1. chalcopyrite-type CuPN2: AFQMC on cohesion (with the RPA's size correction) AFQMC cohesive energy 4.49 eV per atom, relative correlation contribution to the cohesive energy 54 %
2. Bi2ScLiNa2 in P-4m2: r²SCAN+rVV10 net magnetic moment μ 0.00 Bohr magnetons per atom
3. MnBe2LiN4 in Pmn2_1: GGA-PBE density 3.13 g/cm³, formation energy with respect to competing phases 215 meV per atom, cohesive energy Ec 4.68 eV per atom
4. cubic K3Sb in Fm-3m: HSE06 calculated E_gap 1.47 eV [experimental value: band gap 1.4 eV (cubic, p-type)]
5. ZnCdMg3Te5 in R3m: r²SCAN volume per atom 33.0 Å³ per atom
6. NiAs-type manganous oxide in P6_3/mmc: r²SCAN+U density 5.45 g/cm³, formation energy with respect to competing phases 96 meV per atom [experimental value: MnO (Fm-3m): density 5.39 g/cm³ (single crystal, 298 K)]
7. TiCu4Te4 in P-43m: HSE06 calculated direct gap Eg^dir 1.72 eV
8. Ag3BaGe2 in P6/mmm: r²SCAN density 7.44 g/cm³, cohesive energy Ec 3.16 eV per atom, DOS at EF 0.61 per eV per atom
9. Ra3As2S8 in R-3c: r²SCAN+rVV10 density 4.30 g/cm³, formation energy with respect to competing phases 39 meV per atom, cohesive energy Ec 4.01 eV per atom
10. Sn3Rb4I12 in R-3: HSE06 calculated E_gap 0.00 eV
11. chalcopyrite AGS in I-42d: HSE06 formation energy per atom -0.64 eV per atom [experimental value: formation enthalpy -302.8 kJ/mol, or -0.7846 eV/atom (298 K, EMF)]
12. Be10Mo2C7 in R-3m: r²SCAN net magnetic moment μ 0.00 Bohr magnetons per atom